Compound	Symmetry	Case	Theory	Result	lab value
AuAlSe2	#31	+2.4% [100] uniaxial strain	PBE+D3(BJ)	lattice constant a 4.022 Å; lattice constant b 10.67 Å; lattice constant c 4.329 Å; density 6.826 g/cm³; mean distance to the nearest neighbour 2.463 Å; shortest distance from Se to its first shell of neighbours 2.388 Å	-
bismuth vanadate	#125	-	DFT (PBEsol)	lattice constant a 5.586 Å; lattice constant c 4.796 Å; density 7.189 g/cm³; mean distance to the nearest neighbour 1.851 Å; shortest distance from O to its first shell of neighbours 1.732 Å; longest distance from O to its first shell of neighbours 1.732 Å	BiVO4 (pucherite, Pbcn): density 6.57 g/cm³
Ba2SrTi3O9	#156	-1% [1-100] uniaxial strain	DFT (PBE)	lattice constant a 5.660 Å; lattice constant c 7.018 Å; density 5.499 g/cm³; mean distance to the nearest neighbour 2.053 Å; shortest distance from Ti to its first shell of neighbours 1.860 Å; longest distance from Ti to its first shell of neighbours 1.937 Å	-
cadmium indium selenide	#121	under an applied pressure of 3 GPa	DFT (PBE)	lattice constant a 5.754 Å; lattice constant c 11.63 Å; density 5.676 g/cm³; mean distance to the nearest neighbour 2.617 Å; shortest distance from In to its first shell of neighbours 2.610 Å; longest distance from In to its first shell of neighbours 2.610 Å	CdIn2Se4 (tetragonal pseudocubic, P-42m) at ambient pressure: density 5.54 g/cm³
PdTeSe	#156	+2% (11-20) biaxial strain	PBE+D3(BJ)	lattice constant a 3.951 Å; lattice constant c 14.86 Å; density 7.927 g/cm³; mean distance to the nearest neighbour 2.610 Å; shortest distance from Te to its first shell of neighbours 2.652 Å; longest distance from Te to its first shell of neighbours 2.669 Å	-
CSi5	#187	-0.5% (0001) biaxial strain	r2SCAN meta-GGA	lattice constant a 3.558 Å; lattice constant c 18.10 Å; density 2.551 g/cm³; mean distance to the nearest neighbour 2.125 Å; shortest distance from Si to its first shell of neighbours 1.925 Å; longest distance from Si to its first shell of neighbours 2.353 Å	-
Li3SrAlTe4	#215	-	DFT (PBE)	lattice constant a 6.592 Å; density 3.745 g/cm³; mean distance to the nearest neighbour 2.789 Å; shortest distance from Al to its first shell of neighbours 2.654 Å; longest distance from Al to its first shell of neighbours 2.654 Å	-
CoNi3GeSi3	#6	-	r2SCAN meta-GGA	lattice constant a 5.158 Å; lattice constant b 3.294 Å; lattice constant c 5.718 Å; density 6.699 g/cm³; mean distance to the nearest neighbour 2.270 Å; β of the conventional cell 90.09 °	-
CoAl3	#123	+1.6% (001) biaxial strain	r2SCAN meta-GGA	lattice constant a 2.772 Å; lattice constant c 7.282 Å; density 4.152 g/cm³; mean distance to the nearest neighbour 2.539 Å; shortest distance from Al to its first shell of neighbours 2.461 Å; longest distance from Al to its first shell of neighbours 2.976 Å	-
rhombohedral Sb	R-3m	+1.2% biaxial strain in the (0001) plane	DFT (PBE)	lattice constant a 4.430 Å; lattice constant c 11.35 Å; density 6.293 g/cm³; mean distance to the nearest neighbour 2.969 Å; shortest distance from Sb to its first shell of neighbours 2.969 Å; longest distance from Sb to its first shell of neighbours 2.969 Å	unstrained Sb (rhombohedral, R-3m): density 6.7 g/cm³ (293 K); unstrained Sb (α, R-3m): a = 4.308, c = 11.274 Å (298 K, average of several determinations, X-ray diffraction)
Mg3Zn2O5	#166	under an applied pressure of 4 GPa	DFT (PBE)	lattice constant a 3.006 Å; lattice constant c 36.80 Å; density 4.907 g/cm³; mean distance to the nearest neighbour 2.118 Å; shortest distance from Mg to its first shell of neighbours 2.101 Å; longest distance from Mg to its first shell of neighbours 2.119 Å	-
W4Mo3	#69	+1% (001) biaxial strain	DFT (PBEsol)	lattice constant a 3.176 Å; lattice constant b 4.503 Å; lattice constant c 30.82 Å; density 15.41 g/cm³; mean distance to the nearest neighbour 2.713 Å; shortest distance from Mo to its first shell of neighbours 2.711 Å	-
Zr2TaNbN4	P-6m2	-0.75% biaxial strain in the (11-20) plane	DFT (PBE)	lattice constant a 3.054 Å; lattice constant c 11.07 Å; density 9.452 g/cm³; mean distance to the nearest neighbour 2.219 Å; shortest distance from Nb to its first shell of neighbours 2.203 Å; longest distance from Nb to its first shell of neighbours 2.214 Å	-
GeSb2Se2Te2	Imm2	at 0.5 GPa	r2SCAN meta-GGA	lattice constant a 5.780 Å; lattice constant b 6.008 Å; lattice constant c 11.98 Å; density 5.823 g/cm³; mean distance to the nearest neighbour 2.688 Å; shortest distance from Se to its first shell of neighbours 2.418 Å	-
ZnAl2SnN4	#6	-	DFT (PBEsol)	lattice constant a 5.279 Å; lattice constant b 3.238 Å; lattice constant c 5.580 Å; density 5.119 g/cm³; mean distance to the nearest neighbour 1.923 Å; β of the conventional cell 90.01 °	-
Si3Ge2Sn	#156	-	DFT (PBE)	lattice constant a 4.063 Å; lattice constant c 10.02 Å; density 4.034 g/cm³; mean distance to the nearest neighbour 2.456 Å; shortest distance from Ge to its first shell of neighbours 2.411 Å; longest distance from Ge to its first shell of neighbours 2.575 Å	-